gas-phase dissociation C7F8 → C7F7 (SMILES F[C](F)c1c(F)c(F)c(F)c(F)c1F) + F, parent molecule: octafluorotoluene by r2SCAN-D4//ωB97X-D3(BJ) (remark: not checked against measurements) => BDE(0 K) 4.82 eV
a-SiO₂ with 4.1 surface OH sites per nm², band of the antisymmetric Si-H stretch of SiH3 bonded to O (one mode per cell) at the reacting site before the step O-H* + O-SiH3* → (O)2SiH2* + H2 (earlier: SiH3(NiPr2) binds at O-H and loses NiPr2 as HNiPr2), 1.5 nm² surface cell by DFT (PBEsol) (remark: such values missed their lab check in r2SCAN+rVV10; one small patch, and a learned potential made the glass) => harm. freq. 2191 cm^-1